First-principles data

perovskite CaTiO3:Bi,Sc (4 Bi_Ca + 4 Sc_Ti per 8 f.u.), monoclinic Cc, single special quasirandom structure at zero stress, pseudocubic axes a ≤ b ≤ c by GGA-PBEsol (remark: not checked against measurements; the perovskite cell's tilts and polarity may come from its cation order) → avg. ∠M–X–M (X = anion linking MX₆ octahedra) 151.4 deg, largest departure of a unit-cell angle from 90° 0.7 deg